| compound | symmetry | case | theory | remark | result |
|---|---|---|---|---|---|
| MgAl2O4 | Cmcm | C substituting for O (next to 3 Al), 2.5% C | r²SCAN+D3(BJ) | - | net spin moment of the cell 2 μB; largest spin moment on one atom 1.067 μB |
| hexagonal IrCo₆Pt | P6̄m2, No. 187 | neutral Nᵢ defect, supercell size: 24 atoms | DFT-r2SCAN | doubtful | net spin moment of the cell 37.12 μB |
| orthorhombic CsKCdPb | Ama2, No. 40 | Ba_K defect, x_Ba = 25% | DFT-PBEsol | doubtful | net spin moment of the cell 0.397 μB; largest spin moment on one atom 0.031 μB |
| rhombohedral Na₂LaTlI₆ | R3, No. 146 | neutral V_I defect (site 2 of 2), supercell size: 30 atoms | MS2 | - | net spin moment of the cell 1 μB; largest spin moment on one atom 0.198 μB |